DFT results

amorphous Sb₃₀Ge₂₉Te₂₂S₁₉ / r2SCAN with HSE06's shift (remark: a learned potential made the glass) / refractive index n at λ = 1550 nm 4.467
amorphous Ge₂₂Sb₂₂Te₅₆ / r2SCAN with HSE06's shift (remark: a learned potential made the glass) / refractive index n at λ = 1550 nm 4.992
amorphous Ge₃₆S₄₄Se₂₀ / r2SCAN with HSE06's shift (remark: a learned potential made the glass) / refractive index n at λ = 1550 nm 2.284
amorphous Si₃₆Ge₂₈Se₃₆ / r2SCAN with HSE06's shift (remark: a learned potential made the glass) / refractive index n at λ = 1550 nm 3.201
amorphous As₂₂Sb₂₁Te₅₇ / r2SCAN with HSE06's shift (remark: a learned potential made the glass) / refractive index n at λ = 1550 nm 4.979
amorphous As₃₅Sb₃₁Se₂₁Te₁₃ / r2SCAN with HSE06's shift (remark: a learned potential made the glass) / refractive index n at λ = 1550 nm 4.556
amorphous As₁₀Se₆₁Te₂₉ / r2SCAN with HSE06's shift (remark: a learned potential made the glass) / refractive index n at λ = 1550 nm 3.691
amorphous Ge₅₀Se₃₀S₂₀ / r2SCAN with HSE06's shift (remark: a learned potential made the glass) / refractive index n at λ = 1550 nm 3.498
amorphous As₂₂Sb₁₈Se₄₁S₁₉ / r2SCAN with HSE06's shift (remark: a learned potential made the glass) / refractive index n at λ = 1550 nm 2.963
amorphous As₁₇Ge₅Se₄₉Te₂₉ / r2SCAN with HSE06's shift (remark: a learned potential made the glass) / refractive index n at λ = 1550 nm 3.245
amorphous Ge₄₀Ga₂₉Te₃₁ / r2SCAN with HSE06's shift (remark: a learned potential made the glass) / refractive index n at λ = 1550 nm 4.307
amorphous Si₄₈Se₅₂ / r2SCAN with HSE06's shift (remark: a learned potential made the glass) / refractive index n at λ = 1550 nm 2.438
amorphous Si18Ge5Te77 / r2SCAN with HSE06's shift (remark: a learned potential made the glass) / refractive index n at λ = 1550 nm 3.503
amorphous As₃₄Ga₂₇Se₃₉ / r2SCAN with HSE06's shift (remark: a learned potential made the glass) / refractive index n at λ = 1550 nm 3.038
amorphous As₃₈Ge₂₆Se₃₆ / r2SCAN with HSE06's shift (remark: a learned potential made the glass) / refractive index n at λ = 1550 nm 3.245
amorphous Ge44Sb14Te24Se18 / r2SCAN with HSE06's shift (remark: a learned potential made the glass) / refractive index n at λ = 1550 nm 4.776
amorphous Ge₃₆Ga₂₂Te₄₂ / r2SCAN with HSE06's shift (remark: a learned potential made the glass) / refractive index n at λ = 1550 nm 4.247
amorphous Ge13Sn13Si11Te63 / r2SCAN with HSE06's shift (remark: a learned potential made the glass) / refractive index n at λ = 1550 nm 4.216
amorphous Sb43Ge26Te31 / r2SCAN with HSE06's shift (remark: a learned potential made the glass) / refractive index n at λ = 1550 nm 5.201
amorphous Sb₂₇As₁₈Te₅₅ / r2SCAN with HSE06's shift (remark: a learned potential made the glass) / refractive index n at λ = 1550 nm 4.836
amorphous In11Te89 / r2SCAN with HSE06's shift (remark: a learned potential made the glass) / refractive index n at λ = 1550 nm 4.635
amorphous Sb₁₅Ge₉Te₅₆S₂₀ / r2SCAN with HSE06's shift (remark: a learned potential made the glass) / refractive index n at λ = 1550 nm 3.996
amorphous Ge₃₃Te₅₀Se₁₇ / r2SCAN with HSE06's shift (remark: a learned potential made the glass) / refractive index n at λ = 1550 nm 3.886
amorphous Sb₁₁Te₅₅Se₃₄ / r2SCAN with HSE06's shift (remark: a learned potential made the glass) / refractive index n at λ = 1550 nm 4.424